DFT results

Mn6GaSn (No. 123) | DFT-PBEsol (remark: not the ground state; doubtful) | B0: 141 GPa
ordered InP0.875Sb0.125 (No. 115) | GFN1-xTB (tight binding) | B0: 65 GPa
ordered MgHf0.5Zr0.5N2 (No. 10) | PET-MAD-S 1.6 (machine-learned potential) | B0: 184 GPa
Co3Pd2Pt3 (No. 156) | MACE-MPA-0 (machine-learned potential) | B0: 201 GPa